Calculated properties

Within r²SCAN, trigonal CaSnIrO₆ (P-31c) is found to have a calculated bandgap of 0.65 eV. Rb2GeTeO6 (R3) was studied in r²SCAN, where its formation enthalpy equals -1.60 eV atom⁻¹. Within r²SCAN, the 119Sn Mössbauer spectrum of CuSn4S8 (F-43m) is found to have a Sn isomer shift relative to CaSnO₃ or SnO₂ of 1.59 mm/s, a quadrupole splitting (QS) at the Sn site of 0.09 mm/s, a Vzz at the Sn nucleus of -1.04 ×10²¹ V/m² and a quadrupole asymmetry parameter for tin of 0.00. monoclinic RbCuScSe₃ (P2₁/m) was studied in r²SCAN+rVV10, where its first-neighbor distance r(Cu–Se) equals 2.40 Å, its first-neighbor distance r(Sc–Se) equals 2.68 Å and its first-neighbor distance r(Rb–Se) equals 3.39 Å. Within r²SCAN, orthorhombic Tb₃CrSe₆ (Pnnm) is found to have an electron effective mass m* of 0.42 m0. monoclinic LaBS₃O₁₂ (C2/c) was studied in r²SCAN, where its average volume per atom equals 13.5 Å3/atom. trigonal NaBiVCl₆ (P-31c) was studied in r²SCAN+U+rVV10 shifted to the HSE06 gap, where its n(E ⊥ c) at 589 nm equals 2.00 and its refractive index nc at 589 nm equals 1.93. trigonal ZnPdTeO₆ (P-31c) was studied in r²SCAN, where its pressure coefficient of the band gap dE_g/dP equals 7.5 meV/GPa, its calculated derivative of the band gap with respect to ln V equals -1.04 eV, its calculated rate of change of the minimum vertical gap with the natural logarithm of volume equals -1.09 eV and its hydrostatic bulk modulus equals 138 GPa. Within r²SCAN, monoclinic W₃Al₈ (C2/m) (remark: metallic, and in good metals electrons carry most of the heat) is found to have a K/μ of 1.36, a speed of longitudinal sound waves of 6.46 km/s, a transverse sound velocity of 3.94 km/s, a mean sound speed of 4.35 km/s, a T_Debye of 526 K and a lower limit of lattice thermal conductivity of 1.3 W/m-K. Within r²SCAN, orthorhombic Mg₁₄NiMnO₁₆ (Pmmm) is found to have an average spin moment per Ni atom including induced moments of 1.85 μ_B and an average spin moment per Mn atom including induced moments of 4.88 μ_B. Within r²SCAN, monoclinic LaCoAg (C2/m) is found to have a partial DOS of La 5d states at EF per eV and La atom of 0.66, a partial DOS of La 4f states at EF per eV and La atom of 0.061, a partial DOS of Co 3d states at EF per eV and Co atom of 0.52 and a partial DOS of Ag 4d states at EF per eV and Ag atom of 0.044. Within r²SCAN+rVV10, trigonal CrTi₂Te₆ (P-3m1) is found to have a size of the Ti NMR quadrupolar coupling CQ of 15.0 MHz and a highest Ti NQR frequency of 3.22 MHz. Within r²SCAN, tetragonal CaFeAgP (P4/nmm) (remark: With all its spins parallel, the crystal lies 80 meV per spin above this order in r2SCAN, which is far less than in the model. So its spins don't follow the model, and none of these values can be relied on) is found to have an average spin moment per Fe atom including induced moments of 2.46 μ_B. monoclinic K₃Sc₂InTe₆ (C2/m) was studied in r²SCAN+rVV10, where its average volume per atom equals 32.6 Å3/atom. monoclinic KYTi₂O₆ (C2/c) was studied in r²SCAN shifted to the HSE06 gap, where its refractive index at 589 nm at 31° to the c axis equals 1.86, its index of refraction at 589 nm along a principal axis tilted 47° from a equals 1.90 and its refractive index at 589 nm for light polarized along b equals 1.93. Within r²SCAN shifted to the HSE06 gap with spin–orbit coupling, rhombohedral K₂Po(OH)₆ (R-3) is found to have a static index of refraction (electronic only) of 1.80, an ε_inf of 3.23, a refractive index at a wavelength of 589 nm of 1.86, an optical birefringence (λ → ∞) of 0.007, a birefringence at 589 nm of 0.014 and a reciprocal dispersive power of 14. monoclinic RbErSnTe₃ (P2₁/m) was studied in HSE (remark: 4f levels left out), where its calculated direct band gap equals 1.38 eV, its calculated band gap including spin-orbit coupling equals 1.24 eV and its calculated Eg^dir (with SOC) equals 1.25 eV. Within r²SCAN, Fe2Co2Al (R-3m) is found to have an ε″ (interband, 0.5 eV) of 38, an ε″ (interband, 0.75 eV) of 17, an ε″ (interband, 1 eV) of 12, an ε″ (interband, 1.25 eV) of 12, an ε″ (interband, 1.5 eV) of 16 and an ε″ (interband, 2 eV) of 19. Sc2AgSi3 (Fmmm) was studied in r²SCAN, where its g(EF) equals 0.31 per eV per atom. cubic NbNiRuZn (F-43m) was studied in r²SCAN, where its number of 3d electrons per zinc atom in filled states equals 9.9 and its occupied Zn 3d band center relative to the Fermi level equals -7.37 eV. orthorhombic Fe₃NiRh₂ (Cmmm) was studied in r²SCAN, where its resistivity × MFP, worst axis equals 11.3 ×10⁻¹⁶ Ω m² and its spin polarisation of the current equals 56 %. hexagonal PrGdH₂Br₄ (P-6m2) was studied in r²SCAN+rVV10, where its net magnetisation (Pr-4f moments not included) equals 0.00 μB per formula unit. tetragonal Cs₂TlVSe₄ (I-42m) was studied in r²SCAN+rVV10, where its Vzz at the V nucleus equals -2.94 ×10²¹ V/m², its quadrupole asymmetry parameter for vanadium equals 0.00, its size of the V NMR quadrupolar coupling CQ equals 3.69 MHz, its highest V NQR frequency equals 0.791 MHz, its Vzz at the Se nucleus equals 7.46 ×10²¹ V/m² and its quadrupole asymmetry parameter for selenium equals 0.38. Ba3ScBi3 (P21/c) was studied in HSE, where its calculated bandgap equals 1.48 eV. Within HSE, monoclinic BaV₁₀O₁₇ (C2/c) is found to have a calculated bandgap of 1.97 eV. orthorhombic SrTeS₃ (Pnma) was studied in r²SCAN+rVV10 shifted to the HSE06 gap, where its index of refraction along a at a wavelength of 589 nm equals 2.63, its refractive index at 589 nm for light polarized along b equals 2.89 and its refractive index nc at 589 nm equals 2.80. tetragonal ScNiC₂ (P4/nmm) was studied in r²SCAN (remark: metallic, and in good metals electrons carry most of the heat), where its electronic thermal conductivity LσT at 300 K (Wiedemann–Franz) equals 23 W/m-K, its K/μ equals 1.97, its speed of longitudinal sound waves equals 7.96 km/s, its transverse sound velocity equals 4.38 km/s, its mean sound speed equals 4.88 km/s, its T_Debye equals 671 K and its lower limit of lattice thermal conductivity equals 2.0 W/m-K. Within r²SCAN+rVV10, CaLa5Sb6 (C2/m) is found to have a g(EF) of 0.41 per eV per atom. hexagonal NH₄MnBr₃ (P6₃) was studied in r²SCAN+U+rVV10 shifted to the HSE06 gap, where its n(E ⊥ c) at 589 nm equals 1.85 and its refractive index nc at 589 nm equals 1.84. monoclinic HgP₂ (P2₁/c) was studied in r²SCAN, where its elastic constant C11 equals 102 GPa, its elastic constant C12 equals 52.4 GPa, its elastic constant C13 equals 44.9 GPa, its elastic constant C22 equals 101 GPa, its elastic constant C23 equals 25.4 GPa and its elastic constant C33 equals 104 GPa. monoclinic C₁₃H₁₇BrClNO₂ (P2₁) was studied in r²SCAN+rVV10 shifted to the HSE06 gap, where its static index of refraction (electronic only) equals 1.67, its ε_inf equals 2.77, its refractive index at a wavelength of 589 nm equals 1.69, its optical birefringence (λ → ∞) equals 0.137, its birefringence at 589 nm equals 0.151 and its reciprocal dispersive power equals 46. triclinic C₁₄H₂₈N₄O₁₈S₂V₂ (P-1) was studied in r²SCAN+rVV10, where its mean Bader basin volume V_Bader of N equals 10.7 Å^3, its mean Bader basin volume V_Bader of H equals 4.7 Å^3, its mean Bader basin volume V_Bader of V equals 7.6 Å^3, its mean Bader basin volume V_Bader of C equals 6.9 Å^3, its mean Bader basin volume V_Bader of O equals 16.1 Å^3 and its mean Bader basin volume V_Bader of S equals 3.6 Å^3.